Computed values

NaMg4Sc (space group F-43m), -2.4% uniaxial strain along [111] by SevenNet-0 (machine-learned potential) → volume 25.3 Å³/atom
AlBSb2 (space group R3m, #160), P = 3 GPa by r2SCAN meta-GGA (remark: doubtful: the gap is so narrow that the bands may be crossed or inverted) → calculated smallest direct gap 0.025 eV
AsGa3N2Sb2 (space group Cm) by MACE-MPA-0 (machine-learned potential) → bulk modulus 37 GPa
ZrScAuGa (space group F-43m, #216) by PET-OMat-S (machine-learned potential) → bulk modulus 100 GPa
CdSnGe2O7 (space group C2) by r2SCAN meta-GGA → formation energy -1.77 eV/atom
In3PAs2 (space group I-4m2, #119) by GFN1-xTB (tight binding) → volume 27.5 Å³/atom
SnGeO4 (space group Pmn21), -2.4% biaxial strain in the (001) plane by rigid-ion Morse (force field) → energy relative to the unstrained cell 15.74 meV/atom, mean in-plane stress, positive in tension -10.10 GPa
BiI3-type ferric chloride by r²SCAN+rVV10 → largest spin moment on one atom 3.947 μB; vs lab value: ordered moment = 4.3 μB (for Fe, 4.2 K)
AlInN2 (space group Cm, #8), +1.5% (001) biaxial strain, out-of-plane dimension fixed by DFT (PBEsol) → hole mass (harmonic mean over directions) 0.354 m_e, energy relative to the unstrained cell 6.517 meV/atom, mean in-plane stress, positive in tension 5.283 GPa
ZnSnS2, two-dimensional (2D) nanosheet by DFT (PBE) → formation energy -0.48 eV/atom
Pb2PTaO6 (space group Amm2, #38) by r2SCAN meta-GGA → mean electron effective mass 0.48 m_e
TaNbW2Mo2 (space group Amm2), -1.6% biaxial strain in the (100) plane by DFT (PBEsol) → density of states within about 0.2 eV of the Fermi level 0.471 states/eV per atom, energy relative to the unstrained cell 13.37 meV/atom, mean in-plane stress, positive in tension -8.286 GPa